At the LDA level, wurtzite-type GaN with gadolinium substituted on 33.3% of the cation sites ((0001) layer under equibiaxial strain of +1%, one Ga32Gd16N48 special quasi-random cell, domain-wall-free polarity inversion through the h-BN-like layered structure) shows a spontaneous polarization (half the charge switched along c) of 104.1 μC/cm².